{"compound": "ZnSnBi2", "space_group": "I-42d", "system": "(116) surface", "method": "r2SCAN+rVV10", "surface energy [J/m2]": 0.53}
{"compound": "Th2Au3Al4Si2", "space_group": "Cmmm", "system": "(061) surface", "method": "r²SCAN", "surface energy [J/m2]": 1.39}
{"compound": "cubic Sc₂Ir₆B (scandium iridium boride)", "space_group": "No. 225", "system": "(311) slab", "method": "r²SCAN", "surface energy [J/m2]": 2.86}
{"compound": "rhombohedral Ca₄TeS₃", "space_group": "No. 160", "system": "(101̄7) slab", "method": "r2SCAN+rVV10", "remark": "may be polar", "surface energy [J/m2]": 0.66}
{"compound": "monoclinic Mg₂GeSiN₄", "space_group": "No. 7", "system": "(010) slab", "method": "r²SCAN", "surface energy [J/m2]": 1.92}
{"compound": "rhombohedral TlLaS₂ (thallium lanthanum sulfide)", "space_group": "No. 166", "system": "(0001) slab", "method": "r2SCAN+rVV10", "remark": "may be polar", "surface energy [J/m2]": 0.86}
{"compound": "trigonal BaTa₂O₆ (barium tantalum oxide)", "space_group": "No. 162", "system": "(101̄2) slab", "method": "r²SCAN", "surface energy [J/m2]": 0.72}
{"compound": "orthorhombic ScZr₂N₃ (scandium zirconium nitride)", "space_group": "No. 71", "system": "(010) slab", "method": "r²SCAN", "surface energy [J/m2]": 1.59}